Calculated properties

Within r2SCAN, SrMgPd2 [#166] is found to have a formation energy of -0.6 eV/atom.
Ni10PbSiAs2 [#139] was studied in rev-vdW-DF2 (remark: doubtful: it includes the strain energy of another functional's geometry), where its formation energy equals -0.2 eV/atom.
Cs2SrZn2S4 [#12] was studied in PET-OMat-S (machine-learned potential), where its formation energy equals -1.3 eV/atom.
Within r2SCAN, TaRuSi [#62] is found to have a formation energy of -0.7 eV/atom.
Within vdW-DF2, Mo2Re2S5Te3 [#6] (remark: doubtful: it includes the strain energy of another functional's geometry) is found to have a formation energy of -0.3 eV/atom.
A sheet of SrMgBiI [R-3m] (1 layer) was studied in rVV10, where its formation energy equals -1.1 eV/atom.
Within HSE06, Li10ZnAgCu2 [#5] is found to have a formation energy of 0.0 eV/atom.
Within SevenNet-l3i5 (machine-learned potential), Y2HfN3 [#164] is found to have a formation energy of -1.8 eV/atom.
Ti3Ru4Al [#47] was studied in LDA (remark: doubtful: it includes the strain energy of another functional's geometry), where its formation energy equals -0.7 eV/atom.
Pt4AgCu5 [P4/mmm] was studied in PBEsol, where its formation energy equals -0.1 eV/atom.
PtAuPdCu3 [#139] was studied in PET-OMat-S (machine-learned potential), where its formation energy equals -0.1 eV/atom.
Within vdW-DF-cx, Mg4In2AsPN8 [#6] is found to have a formation energy of -0.8 eV/atom.
PtNi3Cu2Al4 [#156] was studied in PBEsol, where its formation energy equals -0.4 eV/atom.
Within PBEsol, HgZn3Te4 [Pmm2] is found to have a formation energy of -0.3 eV/atom.
AgIn2AsSe2 [#119] was studied in PBEsol, where its formation energy equals -0.3 eV/atom.
Na2Li3RuO4 [#5] was studied in PBEsol, where its formation energy equals -1.5 eV/atom.
Within OFR2, AuSn2Sb [R-3m] (remark: doubtful: it includes the strain energy of another functional's geometry) is found to have a formation energy of -0.1 eV/atom.
PdIrTe3 [#36] was studied in PBEsol (remark: doubtful: two programs disagree under PBEsol), where its formation energy equals -0.3 eV/atom.
Within LDA, Zr4Ag3 [#139] (remark: doubtful: it includes the strain energy of another functional's geometry) is found to have a formation energy of -0.1 eV/atom.
double perovskite lanthanum zinc titanate was studied in r2SCAN, where its formation energy equals -3.3 eV/atom.
Te2PtS6 [#12] was studied in r2SCAN+D3(BJ), where its formation energy equals -0.1 eV/atom.
Within r2SCAN, Ni2Co3Cu3Al8 [#38] is found to have a formation energy of -0.5 eV/atom.
Within PET-OMat-S (machine-learned potential), Mg3Pb3Cu4In4 [#12] is found to have a formation energy of 0.0 eV/atom.
Within PBEsol, MoIr2Al [#123] is found to have a formation energy of -0.6 eV/atom.